DFT results

P substituting for Sb (site 3 of 6) in Ga7AsSb6 (space group Cm) (1 in 18) was studied in DFT (PBE), where its substitution energy E_sub equals -0.27 eV.

trigonal Ag3Mg2Li (space group P-3m1, no. 164) was studied in DFT-LDA, where its N(E) within ~0.4 eV of EF equals 0.296 states/eV per atom, its highest Γ-point phonon frequency of the simulation cell equals 364.9 cm-1 and its mixing energy relative to MgAg and LiAg in the Pm-3m structure equals 3.457 meV/atom.

monoclinic SnGe2S6 (space group C2, no. 5) was studied in PW91, where its calculated E_gap equals 1.59 eV.

monoclinic In2SeS (space group C2/m, no. 12) was studied in LAK (remark: doubtful: it includes the strain energy of another functional's geometry), where its formation energy equals -0.69 eV/atom.

The (11-20) surface of AlZr (space group P-6m2) (9.2 Å film) was studied in vdW-DF, where its calculated E_gap equals 0.00 eV. In the lab, bulk AlZr (Cmcm) shows a band gap of 0 eV (metallic, no gap).

Within BLYP, a (010)-oriented surface of orthorhombic TiZrPb2O6 (space group Amm2, no. 38) (8.0-Å-thick slab) (remark: doubtful: it includes the strain energy of another functional's geometry) is found to have a surface energy of 0.51 J m⁻².

Within DFT (PBEsol), a (001)-oriented surface of alpha-cristobalite SiO2 (8.8-Å-thick slab) is found to have a surface energy of 2.07 J m⁻². As measured, SiO2 (amorphous) has a mean surface energy of 0.259 J/m² (296 K, surface in air, HF solution calorimetry).

Within DFT (PBEsol), As at the S position (As_S) in a sheet of WCu2S4 (6.25% As doping) (remark: doubtful) is found to have an EA of 5.32 eV.

A (10-10)-oriented surface of rhombohedral FeNi (space group R-3m, no. 166) (4.3-Å-thick slab) was studied in DFT (PBEsol), where its net magnetization equals 1.75 Bohr magnetons per atom.

A (001)-oriented surface of fcc Al (10.0-Å-thick slab) was studied in DFT (PBEsol) (remark: doubtful), where its N(E) within ~0.2 eV of EF equals 0.425 states/eV per atom.

Within DFT (PBE), a thin film exposing the (100) face of TiHfO4 (~12 Å thick, indexed on the ordered crystal's axes, outermost O replaced by Te) is found to have a calculated smallest valence-to-conduction band gap at the same k-point of 0.493 eV.

Sn at the In position (Sn_In) (site 2 of 2) in orthorhombic GaIn3P4 (space group Amm2, no. 38) (1 in every 12 substituted) was studied in DFT (PBEsol), where its lattice constant a equals 4.081 Å, its lattice parameter b equals 8.237 Å, its cell length c equals 11.51 Å, its mean dopant–neighbour distance over the 4 closest atoms equals 2.543 Å and its volume change per atom equals 0.682 %.